DFT results

BaSr2CaSe4 in P2/m by r2SCAN+rVV10 and r2SCAN -> polaron-renormalised hole mass 1.2 m0
kyanite (Al2SiO5) in P-1 by r²SCAN -> polaron-renormalised hole mass 9.7 m0